Computed values

K2NaBiF6 (P4/mmm) | PET-MAD-S 1.6 (machine-learned potential) | elastic stiffness constant C11: 129.3 GPa | elastic stiffness constant C12: 14.64 GPa | elastic stiffness constant C13: 11.45 GPa | elastic stiffness constant C33: 57.16 GPa | elastic stiffness constant C44: -26.73 GPa